Crystal	Symmetry	Theory	Remark	Result
trigonal Al₂GaN₆Sc₃	P3m1	DFT (r2SCAN)	-	hole effective mass (harmonic mean over directions) 4.023 m_0
tetragonal LiNa₂S₄Sb	P4̄2m	r²SCAN+rVV10	doubtful	hole effective mass (harmonic mean over directions) 3.697 m_0
K2Tl3InI6	C2	HLE16	doubtful	hole effective mass (harmonic mean over directions) 1.332 m_0
Ag2MgSnS3Se	Cm	DFT (r2SCAN)	-	hole effective mass (harmonic mean over directions) 0.442 m_0
CsRbAl2S4	C2	PBEsol+D3(BJ)+SOC	-	hole effective mass (harmonic mean over directions) 1.811 m_0
monoclinic ordered LiInS₁.₅Se₀.₅	C2	DFT (r2SCAN)	-	hole effective mass (harmonic mean over directions) 0.621 m_0
Ba2SrO3	Immm	PBEsol+D3(BJ)	doubtful	hole effective mass (harmonic mean over directions) 0.870 m_0
tetragonal ordered Rb₀.₅Na₀.₅MgBi	P4mm	DFT (PBEsol)	doubtful: the gap is so narrow that the bands may be inverted	hole effective mass (harmonic mean over directions) 0.409 m_0
Ba3NAs	P63/mmc	r²SCAN+SOC	-	hole effective mass (harmonic mean over directions) 0.283 m_0
rhombohedral AlO₆Sc₂Y	R3	DFT-LDA	-	hole effective mass (harmonic mean over directions) 1.513 m_0
In3GaTe2S2	Cm	r²SCAN+D3(BJ)	-	hole effective mass (harmonic mean over directions) 0.397 m_0; maximum zone-centre phonon frequency ω_max of the modelled cell 297.5 cm⁻¹
Sr2InBiO6	C2/m	DFT (r2SCAN)	doubtful	hole effective mass (harmonic mean over directions) 0.854 m_0
monoclinic ordered Al₀.₅Ga₀.₅Te₀.₂₅Se₀.₅S₀.₂₅	Pm	rVV10	-	hole effective mass (harmonic mean over directions) 0.310 m_0; VRH shear modulus G 15.96 GPa; aggregate Young's modulus Y (VRH) 40.53 GPa; maximum zone-centre phonon frequency ω_max of the modelled cell 376.1 cm⁻¹; energy of mixing ΔE_mix (reference states: Ga₄TeSe₂S and Al₄TeSe₂S, both in space group Pm) -28.57 meV/atom; VRH Poisson's ratio 0.270
monoclinic Cl₄F₂LuY	C2	DFT (r2SCAN)	doubtful	hole effective mass (harmonic mean over directions) 1.455 m_0
Ca2WO5	C2/c	DFT (r2SCAN)	-	hole effective mass (harmonic mean over directions) 2.094 m_0; VRH shear modulus G 62.79 GPa; aggregate Young's modulus Y (VRH) 158.3 GPa; maximum zone-centre phonon frequency ω_max of the modelled cell 904.8 cm⁻¹; VRH Poisson's ratio 0.261; longitudinal sound speed in the polycrystalline material 5.971 km/s
rhombohedral S₂Sc₂Se	R3̄m	r²SCAN+D3(BJ)	-	hole effective mass (harmonic mean over directions) 0.937 m_0
NiNb2O6	C2/m	DFT (PBEsol)	doubtful	hole effective mass (harmonic mean over directions) 1.357 m_0
cubic AsN₃Y₄	Pm3̄m	HSE12	-	hole effective mass (harmonic mean over directions) 0.147 m_0
tetragonal ordered Mg₀.₅Hg₀.₅F₂	P4/mmm	AK13	doubtful	hole effective mass (harmonic mean over directions) 2.863 m_0
tetragonal Ga₂N₄ScY	P4mm	DFT (PBEsol)	doubtful	hole effective mass (harmonic mean over directions) 0.388 m_0
monoclinic BiSSbSe₂	Cm	r²SCAN+D3(BJ)	-	hole effective mass (harmonic mean over directions) 0.485 m_0; maximum zone-centre phonon frequency ω_max of the modelled cell 249.2 cm⁻¹
orthorhombic GeLi₂S₃	Imm2	DFT (r2SCAN)	-	hole effective mass (harmonic mean over directions) 1.076 m_0
Ga2SnSi3O11	P1	r²SCAN+rVV10	doubtful	hole effective mass (harmonic mean over directions) 6.192 m_0
Pb2Zn2STe3	Pm	WC	-	hole effective mass (harmonic mean over directions) 0.359 m_0
monoclinic ordered In₀.₂Al₀.₈Sb	Cm	OFR2	-	hole effective mass (harmonic mean over directions) 0.195 m_0
NaIH6	R-3m	PBEsol+SOC	-	hole effective mass (harmonic mean over directions) 0.506 m_0
trigonal ordered ZnS₀.₂₅Te₀.₇₅	P3m1	PBEsol+U	-	hole effective mass (harmonic mean over directions) 0.263 m_0
rhombohedral BiI₆InNa₂	R3	DFT (PBEsol)	-	hole effective mass (harmonic mean over directions) 0.368 m_0; VRH shear modulus G 4.31 GPa; aggregate Young's modulus Y (VRH) 11.74 GPa; elastic stiffness coefficient c11 18.22 GPa; elastic stiffness coefficient c12 10.94 GPa
TiIrZnAl	F-43m	rVV10	doubtful: the gap is so narrow that the bands may be inverted	hole effective mass (harmonic mean over directions) 0.637 m_0
Ba2LaBiO6	R-3	DFT (PBEsol)	doubtful	hole effective mass (harmonic mean over directions) 1.569 m_0
Cs2RbIrCl6	Fm-3m	DFT (r2SCAN)	doubtful: two programs disagree under PBEsol	hole effective mass (harmonic mean over directions) 3.606 m_0
cubic AsLi₂Rb	Fm3̄m	vdW-DF3-opt1	-	hole effective mass (harmonic mean over directions) 0.253 m_0